Formula & Symmetry & Case & Method & Result \\
\hline
Al2PSb & C2/m & in the Ga2PSb lattice & DFT (r2SCAN) & DOS near E_F (about ±0.2 eV) 0.337 states/eV per atom; avg. Fermi velocity v_F 9.348 10⁵ m/s \\
AlAsIn2P2 & P-3m1 & in the In2AlP2Sb lattice & hybrid DFT (HSE06) & DOS near E_F (about ±0.2 eV) 0.320 states/eV per atom \\
NbVW & P-3m1 & +1.8% shear, axes [0001] and [1-100] & DFT (r2SCAN) & DOS near E_F (about ±0.2 eV) 1.102 states/eV per atom; strain energy E_s 0.764 meV atom⁻¹; shear stress component 0.941 GPa \\
Co3Ge & Pm-3m & - & DFT (LDA) & DOS near E_F (about ±0.2 eV) 1.539 states/eV per atom; avg. Fermi velocity v_F 1.803 10⁵ m/s; spin polarisation in the vicinity of the Fermi level -34.74 %; maximum local spin moment 0.378 μ_B \\